First-principles data

When ordered ZrPtSi1.5Ge0.5 (Pmm2, orthorhombic) is calculated with MACE-MPA-0 (machine-learned potential), the B0 is 125 GPa. When ordered Mg0.25Zn0.75F2 (Immm, orthorhombic) is calculated with PET-MAD-S 1.6+D3(BJ) (machine-learned potential), the B0 is 113 GPa. When Sn3S5Se (Cm) is calculated with PET-OMat-S+D3(BJ) (machine-learned potential), the B0 is 35 GPa. When TiNbSi4 (F222, orthorhombic) is calculated with SevenNet-0 (machine-learned potential), the B0 is 152 GPa.